Calculated properties

PBEsol gives Fe$_{2}$InB$_{2}$ (Cmmm, #65) (remark: not the ground state) a mean atomic volume of 10.1 Å³/atom. PBEsol gives Ta$_{2}$WO$_{8}$ (Cm, #8) ((001)-plane biaxial strain: +2.25%, cell clamped out of plane) an average nearest-neighbor distance of 1.923 Å. r2SCAN gives CsPtH$_{2}$ (Cmcm, #63) (in the unit cell of FrPtH$_{2}$) (remark: doubtful: the k-mesh, or the interpolation on it, may be too coarse) an electronic density of states near the Fermi level (within about 0.2 eV) of 0.131 states/eV per atom. HISS gives BaLu$_{2}$ZnSe$_{5}$ (I4/mcm, #140) a calculated E$_{g}$ (direct) of 1.772 eV. r2SCAN predicts that Ag$_{2}$NiGeS$_{4}$ (I$\bar{4}$, #82) (remark: doubtful: the run may have ended in a false, metastable or unconverged electronic or spin state) has an electronic density of states near the Fermi level (within about 0.2 eV) of 0.407 states/eV per atom and a DOS spin polarization near E$_{F}$ of -99.15 %. PBEsol gives SnGeSi$_{4}$ (Imm2, #44) (remark: doubtful: the gap is so narrow that the bands may be inverted) an electron band mass of 0.28 m₀. BEEF-vdW predicts that HgCd$_{3}$O$_{4}$ (Pmmm, #47) ([010] axis strained uniaxially by -1.5%) has a total energy per atom referenced to zero strain of 0.988 meV/atom and a uniaxial normal stress (compression negative) of -1.450 GPa. SOGGA11 gives the barium tin fluoride BaSnF6 (No. 148) (remark: doubtful) a formation energy of -3.00 eV atom⁻¹. r2SCAN+D3(BJ) predicts that AlGa3Se8 (P1) has a formation energy of -0.55 eV atom⁻¹. r2SCAN predicts that Ti2Si3 (P63/mmc) has a basal-plane ρ$_{e}$-ph at 300 K of 71.19 micro-ohm cm, a c-axis electron-phonon resistivity at 300 K of 43.27 micro-ohm cm, an e-ph coupling constant of 0.397 and a conduction-electron mean free path at 300 K of 7.156 nm. r2SCAN predicts that Na$_{2}$AgNbO$_{4}$ (I$\bar{4}$2m, #121) has a mean atomic volume of 15.9 Å³/atom. LDA predicts that MgSn2Bi2 (Cmc21) (remark: doubtful) has an electronic density of states near the Fermi level (within about 0.4 eV) of 0.436 states/eV per atom. HSE06 gives Na2Hf3ZrN6 (Cm) a calculated E$_{g}$ of 2.91 eV. r2SCAN predicts that LiMn3S4F2 (P-3m1) (remark: doubtful: it includes the strain energy of another functional's geometry) has a formation energy of -1.49 eV atom⁻¹. PET-OMAD-S (machine-learned potential) gives LiNbO3-type ZnGeO$_{3}$ (R3c, #161) a mean atomic volume of 9.5 Å³/atom. HSE06 gives cubic TiS$_{2}$ (Fd$\bar{3}$m, #227) (-2.25% (110) biaxial strain) a total energy per atom referenced to zero strain of 8.537 meV/atom and a ⟨σ$_{∥}$⟩ (tension positive) of -2.645 GPa. HSE06 predicts that BaRhGe$_{3}$ (I4mm, #107) has a calculated E$_{g}$ of 0.00 eV. PBEsol+D3(BJ) predicts that InAlO3 (R3m) has an electron band mass of 0.26 m₀. HSE06 gives RbCsAg2Te2 (C2/m) a mean atomic volume of 36.7 Å³/atom. DD-r2SCANH predicts that CrBr$_{2}$Cl (P1, #1) has a net spin moment of 0.75 μB/atom. LAK predicts that AlN (P6$_{3}$/mmc, #194) (remark: doubtful: it includes the strain energy of another functional's geometry) has a ΔE relative to the WZ phase of 378.1 meV/atom. PET-OMAD-S (machine-learned potential) gives GaB4P4Sb (Imm2) (remark: without LO-TO splitting) an ω$_{max}$(Γ) of 728 1/cm. vdW-DF predicts that Sr$_{2}$Cu$_{2}$CoO$_{2}$S$_{2}$ (I4/mmm, #139) has a net spin moment of 0.25 μB/atom. r2SCAN predicts that Cd$_{2}$ScGe (P4/mmm, #123) (in the unit cell of Mg$_{2}$ScGe) has an electronic density of states near the Fermi level (within about 0.2 eV) of 0.322 states/eV per atom, an unscreened plasma energy averaged over polarisation directions of 5.641 eV, an intraband plasma energy for polarisation parallel to the basal plane of 5.855 eV, a ħω_p,c of 5.185 eV, a directionally averaged resistivity–mean free path product of 14.05 10⁻¹⁶ Ω m² and a (ρλ)_ab of 13.22 10⁻¹⁶ Ω m².